DFT results

Q: What does transition-state theory on r2SCAN+rVV10 give for the reaction imidazole* → imidazole at a full inhibitor layer of imidazole (bound by imidazole + OH* → C3H3N2* + H2O; 3.3 per nm²) on amorphous HfO2 with 6.7 OH per nm² (1.19 nm² cell) (remark: this method missed its lab check on layers' densities and losses; no saddle was found; one patch of a glass that a learned potential made; the loss may only thin the layer; with estimated vibrations)?
A: The lg(r_net / s⁻¹) per site, competing pathways excluded, T = 150 °C is -4.3, the lg(r_net / s⁻¹) per site, competing pathways excluded, T = 250 °C is -0.1, the lg(r_net / s⁻¹) per site, competing pathways excluded, T = 350 °C is 2.8 and the lg(r_net / s⁻¹) per site, competing pathways excluded, T = 450 °C is 4.8.